r2SCAN+rVV10//rev-vdW-DF2 predicts that the surface step CH3C(CH3)N* + O* → CH3C(CH2)N* + OH* on the (110) face of molybdenum (remark: the same calculation in rev-vdW-DF2 missed its lab check) has an activation barrier from the separately adsorbed reactants of 1.32 eV.
optB88-vdW//rev-vdW-DF2 predicts that the elementary step CH2CHCH* → CHCHCH* + H* at the Al/Rh-terminated (110) surface of RhAl (remark: the same calculation in rev-vdW-DF2 missed its lab check) has an activation barrier from the adsorbed reactant of 0.58 eV.
r²SCAN predicts that V_O–F complex near the a-HfO2/a-In2O3 interface (a-HfO2 side of interface 1, d = 1.0 Å) (remark: one site in one model; shallow levels aren't counted) has a stable charge across the gap of amorphous In2O3 of 1 e.
r2SCAN+rVV10 predicts that a wurtzite Al0.67Sc0.33N(0001) capacitor with short-circuited Al(111) electrodes (8 cation planes thick, ordered alloy with zigzag chains of the rarer cation, fcc Al strained to fit the film, abrupt single-domain model, with 1/3 F added for each outermost cation at its top interface, polarized toward the top interface) (remark: not checked against measurements; an electrode reconstructed) has an out-of-plane zero-field polarization of the structure in the film's middle (counted from the layered hexagonal structure) of 104.6 μC/cm², an electric displacement field in the film's middle of 104.4 μC/cm² and an out-of-plane strain in the film's middle (relative to the bulk at the same in-plane lattice) of -0.1 %.
RPBE on r2SCAN geometries gives Mn diffusion by exchange with a vacancy in cubic titanium nitride (Fm-3m, No. 225) (N sublattice, paired with V_N, rich limits at the elemental references or the onset of spontaneous vacancy formation, other compounds not considered) (remark: the same calculation in r2SCAN missed its lab check; diffusion in real samples may be far faster) an activation energy of diffusion with equilibrium vacancies (Ti-rich) of 2.00 eV and an activation energy of diffusion with equilibrium vacancies (N-rich) of 3.77 eV.
RPBE on r2SCAN geometries gives an Au atom occupying an Ti site in amorphous TiN (site-averaged) (remark: not checked against measurements; a learned potential made the glass) a substitution energy (against bulk Au and bulk Ti) of 3.88 eV.
r2SCAN+rVV10 gives the band of the antisymmetric Si-Cl stretch of Cl bonded to Si (2 modes per cell) at the reacting site after the step SiCl2(g) + Cl* → SiCl3* (at a surface Si atom) on Si(110):Cl (supercell cross-section 1.3 nm²) (remark: the product may have lower forms) a mean length of the stretching bonds of 2.036 Å and a Cartesian force constant between the bond's two atoms (along the bond) of 15.1 eV/Å².
one-shot HSE06 on r2SCAN+rVV10 orbitals and geometries gives an unsupported (-111) nanosheet comprising 5 cationic layers of m-HfO2 (P21/c) (pristine surfaces, ε_biaxial = -3%) (remark: not checked against measurements; the k-mesh can miss a band edge) an ionisation energy (mean of both faces) of 7.92 eV, an electron affinity (mean of both faces) of 2.29 eV and a calculated band gap (counting any surface states) of 5.63 eV.
HSE06 (partly with r2SCAN force constants) + T-matrix predicts that O on the C site in 4H-silicon carbide (4H host, defect with net charge +2 on the hexagonal carbon lattice site) (remark: not checked against measurements; the defect's scattering is probably a little low; a weak resonance can come from the cell's size) has a resonant phonon-scattering frequency of 5.7 THz.
harmonic transition-state theory on r2SCAN+rVV10//rev-vdW-DF2 gives the reaction cyclo[CCHCHCHCHCH]* → cyclo[CCCHCHCHCH]* + H* on Si-terminated hexagonal MoSi2(10-11) (remark: the same calculation in rev-vdW-DF2 missed its lab check on barriers) a log10 of the forward rate constant in s⁻¹ (200 °C) of 3.8, a log10 of the forward rate constant in s⁻¹ (300 °C) of 5.3, a log10 of the forward rate constant in s⁻¹ (400 °C) of 6.4 and a log10 of the backward rate constant in s⁻¹ (300 °C, per site at unit coverages) of 0.2.
one-shot HSE06 on r2SCAN+rVV10 orbitals and geometries predicts that an unsupported (-111) nanosheet comprising 5 cationic layers of m-ZrO2 (P21/c) (adsorbate density 4 H2O/44 Å² on each face) (remark: the same calculation in r2SCAN+rVV10 missed its lab check) has a surface energy (mean of both faces, relative to the crystal and free H2O at 0 K) of -0.30 J/m² and an energy change from the bare film (per H2O taken up, negative if favorable) of -0.929 eV.
r2SCAN+rVV10 gives rutile TiO2 with 1 Mg_Ti and 1 V_O per 8-f.u. cell ((001) epilayer, -2% biaxial strain, most stable atomic arrangement identified, sp. gr. Cm) (remark: not checked against measurements) a strain energy relative to the stress-free cell of 25.2 meV per formula unit and a mean in-plane stress (positive if tensile) of -6.7 GPa.